| Formula | System | Functional | Remark | Result |
|---|---|---|---|---|
| R32 Ni3Se2(10-11) on P4/mmm TiAlN2(001) [rock salt (100)] | - | r2SCAN+rVV10 | - | separation work 1.90 J/m²; minimum interfacial distance 1.94 Å; work function of the film minus that of the substrate 2.99 eV |
| tetragonal MgF2(100) grown on tetragonal LaOCl(001) | - | r2SCAN+rVV10 with HSE06 band edges | - | valence band offset (film relative to the substrate) -3.38 eV; conduction band offset (film relative to the substrate) 0.65 eV |
| film of HfSi on 3C-SiC(110) | - | r2SCAN | - | interfacial energy 2.67 J/m² |
| Pnma NiSi(111) on Immm Rb2PtS2(011) | - | r2SCAN+rVV10 with HSE06 band edges | this method failed a lab check: a barrier's change between two metals on one substrate | Schottky barrier Φn 0.75 eV; Schottky barrier Φp 1.66 eV |
| Nb(110) on LaAlO3(10−10) (rhombohedral perovskite structure) | - | r2SCAN+rVV10 with HSE06 band edges | - | Schottky barrier Φn 1.30 eV |
| tetragonal CuInSe2(110) grown on cubic CuI(110) | - | r2SCAN+rVV10 | not checked against measurements | valence band offset (film relative to the substrate) -0.20 eV; conduction band offset (film relative to the substrate) -1.72 eV |
| Ge0.65625Si0.34375/Si0.6875Ge0.1875Sn0.125 heterostructure (substrate: Ge(110)) | - | HSE06+SOC | - | conduction band offset (second layer relative to the first layer) -0.192 eV; valence band offset (first layer relative to the second layer) 0.117 eV; calculated band gap of the first layer 0.902 eV; calculated band gap of the second layer 0.827 eV |
| aluminum occupying germanium or silicon sites at the interface of silicon grown on (001)-oriented Si0.75Ge0.25 | 1.66×10¹⁴ per cm² | r2SCAN | the alloy is an ordered stand-in | ΔE (substituting for Si in bulk Si0.75Ge0.25, relative to the main interface site) 0.00 eV; ΔE (substituting for Ge in bulk Si0.75Ge0.25, relative to the main interface site) 0.03 eV; E(Si site, 6th atomic layer of Si0.75Ge0.25) − E(main interface site) -0.02 eV; energy difference (Si site in the 3rd atomic plane of Si0.75Ge0.25 minus main interface site) 0.00 eV; energy difference (Ge site in the 3rd atomic plane of Si0.75Ge0.25 minus main interface site) 0.04 eV; ΔE (substituting for Si in Si0.75Ge0.25 atomic layer 2, relative to the main interface site) 0.01 eV |
| cubic InSb(110) grown on perovskite PrScO3(100) | - | r2SCAN+rVV10 with HSE06 band edges | 4f levels left out | valence band offset (film relative to the substrate) 3.37 eV; conduction band offset (film relative to the substrate) -2.61 eV |
| film of CuAu(101) on LaAlO3(10−10) (rhombohedral perovskite structure) | - | r2SCAN+rVV10 | this method failed a lab check: a work of adhesion's change between two substrates | ideal work of separation (W_sep) 0.81 J/m²; W_adh (upper limit 2 × metal surface energy) 0.81 J/m²; wetting angle 115 ° |
| rhombohedral MoS2(0001)/cubic CdTe(111)B interface | - | r2SCAN+rVV10 | - | separation work 0.21 J/m²; minimum interfacial distance 3.62 Å; interface dipole barrier 0.13 eV |
| orthorhombic SiSe2(110) grown on rhombohedral AgScO2(11-20) | - | r2SCAN+rVV10 with HSE06 band edges | - | valence band offset (film relative to the substrate) -1.00 eV; conduction band offset (film relative to the substrate) -1.87 eV |
| I41/amd MoB(001) on P6/mmm YSi2(10-10) | - | r2SCAN+rVV10 | - | separation work 2.97 J/m²; minimum interfacial distance 1.99 Å; work function of the film minus that of the substrate 0.11 eV |
| AgZn on 6H-SiC(000-1) | - | r2SCAN with HSE06 band edges | this method failed its lab check | Schottky barrier Φn 2.43 eV; Schottky barrier Φp 0.48 eV |
| Fd-3m MgAl2O4(100) on Fm-3m YN(100) | - | r2SCAN+rVV10 with HSE06 band edges | - | valence band offset (film relative to the substrate) -3.56 eV; conduction band offset (film relative to the substrate) 2.64 eV |
| 1L PtSe2 contacted by Sc(0001) | - | r2SCAN+rVV10 | the sheet didn't stay whole | unrelaxed W_sep 3.705 J/m²; interface distance d 1.961 Å; contact work function 3.652 eV; change in vacuum level upon adsorption of the 2D material 1.436 eV |